Calculated properties

According to PBEsol, Zn3InAlSeS5 (No. 146) has a direction-averaged optical dielectric constant of 6.147, a mean long-wavelength refractive index of 2.479 and a birefringence n∥ − n⊥ relative to the optic axis of 0.037.
At the PBEsol level, CsLi2P (No. 166) (at the lattice parameters of CsLi2As) shows an avg. NN distance rNN of 2.768 Å and an avg. NN distance at the P site (6 neighbors) of 2.587 Å.
According to r²SCAN, BaTl2S4 (No. 66) has a frequency of the lowest Γ-point optical mode (negative values denote imaginary frequencies) of 31.66 1/cm.
At the HSE06 level, PtNiGa (No. 194) shows a computed E_gap of 0.00 eV.
At the r²SCAN level, NbRu3 (No. 194) (at the lattice parameters of WRu3) shows an avg. NN distance rNN of 2.680 Å and an avg. NN distance at the Nb site (12 neighbors) of 2.711 Å.
At the r²SCAN level, ZnTe (No. 181) (uniaxial [0001] strain of +2.25%, laterally clamped) shows a frequency of the lowest Γ-point optical mode (negative values denote imaginary frequencies) of 51.99 1/cm.
According to r²SCAN+rVV10, CsVOBr3Cl (No. 1) has a formation enthalpy of -1.77 eV atom⁻¹.
At the vdW-DF3-opt2 level, Ge4RuP4 (No. 1) ((001)-plane biaxial strain: -3%) shows a V/N of 17.5 Å³ per atom.
At the HISS level, PtAgZn2 (No. 225) shows a computed E_gap of 0.00 eV.
At the PBEsol level, Zr3SiSe (Cmcm) shows a formation enthalpy of -0.92 eV atom⁻¹.
According to PBEsol, Pt4NbV3 (I4/mmm) (on the lattice of Co4NbV3) has a frequency of the lowest Γ-point optical mode (negative values denote imaginary frequencies) of 127.8 1/cm.
At the r²SCAN level, BaMgB2O5 (No. 5) (+1% biaxial strain in (100), no Poisson relaxation) shows a computed minimum direct band gap of 5.287 eV.
According to WC, LiScNiGe (F-43m) has a frequency of the lowest Γ-point optical mode (negative values denote imaginary frequencies) of 201.5 1/cm.
At the SevenNet-0 (machine-learned potential) level, Ca2MgS3 (No. 164) shows a bulk modulus B0 of 64 GPa.
At the AM05 level, ZrVAg (P4/nmm) (at 5 GPa) shows a computed E_gap of 0.00 eV.
According to HSE06, BeZnGe2As4 (No. 82) has a V/N of 21.2 Å³ per atom.
According to PBEsol, cooperite (PtS) has a frequency of the lowest Γ-point optical mode (negative values denote imaginary frequencies) of 107.3 1/cm, an orientation-averaged phonon thermal conductivity at room temperature of 55.94 W/(m K), a lattice thermal conductivity perpendicular to the c axis at room temperature of 54.93 W/(m K), a κL along the c axis at room temperature of 57.97 W/(m K) and an average lattice thermal conductivity of the isotopically pure crystal at room temperature of 58.08 W/(m K).
At the PBEsol level, Ti2V (No. 63) shows a mean density of states in a window of roughly ±0.2 eV centred on EF of 1.356 states/eV per atom.
According to PBEsol, InGa2AlP4 (P3m1) has a computed minimum direct band gap of 0.998 eV.
According to optB88-vdW, corundum V2O3 (No. 167) has a mean density of states in a window of roughly ±0.2 eV centred on EF of 0.292 states/eV per atom, a DOS spin polarization near EF of 29.59 % and a highest spin magnetic moment among all atomic sites of 1.025 Bohr magnetons. When it is measured, the ordered moment is 1.2 μB (for V).
At the PBEsol level, HfRu2TiO8 (No. 35) shows a mean density of states in a window of roughly ±0.4 eV centred on EF of 0.481 states/eV per atom, a Hill shear modulus of 98.28 GPa, an E_Hill of 261.5 GPa, a polycrystalline Poisson's ratio ν (Hill average) of 0.330, a polycrystalline longitudinal sound velocity of 7.384 km s⁻¹ and a transverse wave speed cT in a polycrystalline solid of 3.717 km s⁻¹.
According to r²SCAN, YLuO2H2 (No. 115) (at the lattice parameters of LaYO2H2) has a total (electronic + ionic) dielectric constant of 25.8.
At the PBEsol level, CsCl3 (No. 166) shows an electron effective mass of 0.92 m_0.
According to MS2, IrRh2 (No. 139) has a V/N of 13.6 Å³ per atom.
According to PBEsol, Mg4STe3 (R3m) has a V/N of 30.4 Å³ per atom.
At the HSE06 level, SrIn5 (P6/mmm) shows a mean density of states in a window of roughly ±0.2 eV centred on EF of 0.482 states/eV per atom.
At the rigid-ion Morse (force field) level, ZrTiO4 (C2) (+1.5% biaxial strain in the (001) plane) (remark: doubtful) shows a V/N of 13.1 Å³ per atom.
At the HSE06+BSE level, SrMg2P2O8 (No. 148) shows a ground-state direct-exciton binding energy of 0.934 eV and a real part of the complex refractive index at 589 nm with excitonic effects of 1.692.
At the BEEF-vdW level, Tl4Bi (P-3m1) shows a computed E_gap of 0.00 eV.
At the r²SCAN level, Ba4PBiO (No. 107) shows an electron effective mass of 0.26 m_0.
According to SCAN, CoPtSi4 (P4/mmm) has a computed E_gap of 0.00 eV.
At the LDA level, SiGa (No. 38) (remark: doubtful: it includes the strain energy of another functional's geometry) shows a formation enthalpy of 0.17 eV atom⁻¹.